Simulation summary

* Bi3Rh3O11 [Pn-3], (100) surface: DFT (PBEsol) γ_surf 1.02 J/m^2
* trigonal Hf1 N6 Ti2 Zn3 [P31m]: r2SCANh calculated lowest direct bandgap 2.69 eV, bandgap calculated with spin–orbit coupling (SOC) 2.39 eV, ρ_calc 6.94 g/cm³, energy relative to competing phases 38 meV per atom
* rhombohedral Si1 Te3 Y1 [R-3]: r2SCAN+rVV10 bulk modulus B 23 GPa
* LiCaZn3Al4 [P4/mmm], spin-orbit: if heavy: phonons alone in r2SCAN, at 300 K phonon-limited electrical resistivity at room temperature (r2SCAN, including any spin-orbit correction) 16.83 uOhm cm, electron mean free path λ at room temperature (r2SCAN, with any SOC correction) 10.9 nm
* rhombohedral Ba4 Ir1 O6 [R-3c]: Meep, on r2SCAN with the gap of HSE06 wire grid polarizer contrast ratio at 248 nm 4.5 dB, transmittance of the wire-grid polariser at a wavelength of 248 nm 84 %
* monoclinic As1 Cs3 Te3(2 0 -1) surface [C2/c]: r2SCAN+rVV10 γ_surf 0.26 J/m^2
* orthorhombic Ba3 Ga2 Ge2 [Immm]: r2SCAN meta-GGA V/N 31.2 Å³ per atom
* cubic O6 Sn3 Zn1 [Ia-3]: r2SCAN meta-GGA net magnetization 0.00 μB/atom
* rhombohedral Nb1 O3 Rb1 [R3m]: HSE06 hybrid DFT calculated E_gap 4.01 eV
* tetragonal Al1 Mn1 Si1 [P4/mmm]: r2SCAN+rVV10 (remark: or more) mh* along the heaviest direction 50 m0
* HoNiO3 perovskite [P21/c]: r2SCAN+U G-modulus 90.6 GPa, elastic modulus 236 GPa
* monoclinic Fe1 K1 S2(0 1 0) surface [C2/c]: r2SCAN meta-GGA ionization energy 4.62 eV